Within r²SCAN, titanium trialuminide (space group Pmm2) is found to have a ΔEf of -0.27 eV/atom. In experiments on TiAl3 (I4/mmm), the formation enthalpy is -34 kcal/mol, or -0.369 eV/atom. La2Ag2ZnSn (space group Pc) was studied in PBEsol, where its ΔEf equals -0.43 eV/atom. HfSnS4 (space group C2/c) was studied in SCAN (remark: doubtful: it includes the strain energy of another functional's geometry), where its ΔEf equals -0.96 eV/atom. Within MACE-MPA-0 (machine-learned potential), In4YB3N8 (space group P3m1) is found to have a ΔEf of 0.11 eV/atom. Within PBEsol, MgZn2Se3 (space group P3m1) is found to have a ΔEf of -0.84 eV/atom. YAlBN3 (space group P3m1) was studied in MACE-MPA-0 (machine-learned potential), where its ΔEf equals -0.74 eV/atom. TiZrC2 (space group P63mc) was studied in r²SCAN (remark: doubtful: it includes the strain energy of another functional's geometry), where its ΔEf equals -0.50 eV/atom. TiTaRu2Si4 (space group P2/m) was studied in vdW-DF-cx (remark: doubtful: it includes the strain energy of another functional's geometry), where its ΔEf equals -0.53 eV/atom. Within PBE, MgPr4Ni (space group F-43m) is found to have a ΔEf of -0.15 eV/atom. Within PET-OMat-S (machine-learned potential), CeCu3GaAl (space group P2/m) is found to have a ΔEf of -0.36 eV/atom. Within r²SCAN, Zr7N4O8 (space group P-1) is found to have a ΔEf of -3.08 eV/atom. WPtS4 (space group P2/m) was studied in PBE (remark: doubtful: it includes the strain energy of another functional's geometry), where its ΔEf equals -0.37 eV/atom. ordered MgSnS1.5Se0.5 (space group Cm) was studied in PBEsol, where its ΔEf equals -0.88 eV/atom. Within PET-OMAD-S (machine-learned potential), AlBP2 (space group Amm2) (remark: doubtful: it includes the strain energy of another functional's geometry) is found to have a ΔEf of 0.21 eV/atom. SrCaTiSnO6 (space group Pmm2) was studied in r²SCAN, where its ΔEf equals -2.91 eV/atom. A 2D slab of boron nitride was studied in PBEsol+D3(BJ), where its ΔEf equals -1.46 eV/atom.